Computed values

Q: What does r²SCAN ΔSCF on r²SCAN+rVV10 geometries give for a surface Cu atom (bonded to 8 Cu, and to 2 C of the adsorbate; 0.2 Å above the adsorbate-free surface's top heavy atom) beside intact adsorbed C2H4 on adsorbate-free Cu (100) facet (coverage 0.99 per nm²)?
A: The Cu 2p3/2 core-level binding energy relative to E_F (calibrated against one experimental peak) is 932.89 eV, the ΔBE(Cu 2p3/2) vs. the substrate peak is 0.08 eV, the Cu 2p3/2 core-level shift excluding final-state screening, relative to the same line of the substrate is 0.06 eV and the final-state relaxation term in BE(Cu 2p3/2) − BE(substrate Cu 2p3/2) is 0.02 eV.